Computed values

[r²SCAN + T-matrix and Boltzmann transport] 3C-SiC (F-43m), Hf on C's site, charge +2, Hf relaxed off the site, like an interstitial beside a vacancy, no free-carrier scattering, 1e20 defects/cm³ (remark: this method missed its lab check on dopants that give free carriers; the defect's scattering is probably a little low; may not be converged in the phonon mesh): relative decrease in lattice thermal conductivity κL at 300 K = 77 %, defect-induced thermal resistivity at 300 K = 6.5 m K/kW